Simulation summary

compound; symmetry; observed; method; remark; heat of formation [eV atom⁻¹]
ordered Hf₀.₁₂₅Zr₀.₅Ti₀.₃₇₅Si; Pm; -; WC; doubtful: it includes the strain energy of another functional's geometry; -0.9
cubic KCdF₃; Pm3̄m; -; SevenNet-0 (machine-learned potential); -; -2.4
Cs₂TiCl₄Br₂; Imm2; -; DFT-PBE; doubtful: it includes the strain energy of another functional's geometry; -1.8
Ga4AsP3; P-43m; -; DFT (LDA); -; -0.4
L12 Ni₃Ge; -; formation enthalpy -117 kJ/mol; DFT-PBEsol; -; -0.3
PtCo₂Al₆; Immm; -; DFT-PBEsol; -; -0.5
ordered TaVGe₀.₅Si₃.₅; Imm2; -; AM05; -; -0.5
ZrVSi₂; Pmc2₁; -; PBE+rVV10L; doubtful: it includes the strain energy of another functional's geometry; -0.6
Pb₃HgTe₄; R3̄m; -; DFT-PBE; -; -0.3
MgSnO₃; I4/mcm; -; DFT-PBE; -; -1.7
InGaPBi; P3m1; -; RPBE; -; 0.0
GaAl₂BN₄; Aem2; -; PBE+D3(BJ); doubtful: it includes the strain energy of another functional's geometry; -1.0
HfWS2Se2; P3m1; -; PBE+D3(BJ); -; -1.0
AlB₃As₄; Imm2; -; DFT (LDA); doubtful: it includes the strain energy of another functional's geometry; 0.6
CaZn₃O₄; Pmm2; -; PW91; doubtful: it includes the strain energy of another functional's geometry; -1.8
ordered WS₁.₅Te₀.₅; P3m1; -; PBE+D3(BJ); -; -0.7
Zr₃GeO₈; P4/mmm; -; DFT (LDA); -; -3.1
ordered Ga₀.₅Al₁.₅O₃; R3̄; -; PBE+D3; doubtful: it includes the strain energy of another functional's geometry; -2.8
LaPIn₂O₆; P3̄m1; -; WC; doubtful: it includes the strain energy of another functional's geometry; -1.7
Ta₃CrVC₅; R3m; -; PET-OMat-S (machine-learned potential); -; -0.4
Ru2FeSn; Fm-3m; -; DFT-PBE; -; 0.0
Ti₃Mo₅CN₇; Cm; -; PET-OMAD-S (machine-learned potential); -; -1.0
Pd₂Pt₃; R3̄m; -; DFT-PBEsol; doubtful: it includes the strain energy of another functional's geometry; 0.0
Zn₃PSb; Pmm2; -; DFT-PBEsol; -; 0.0